Computed values

At the r2SCAN+rVV10 level, an N atom (bonded to 2 N, and to 2 Mo of the surface) of intact adsorbed benzotriazole on Mo(110), with half a layer of O in threefold hollows (2×1) (coverage 0.89 per nm²) shows a shortest N-N bond distance of 1.34 angstrom, a largest bonded N–N distance of 1.36 angstrom, a shortest N–Mo bond length to the surface of 2.11 angstrom, a longest adsorbate–surface N–Mo bond of 2.65 angstrom and a height above the topmost non-hydrogen atom of the adsorbate-free surface of 0.7 angstrom.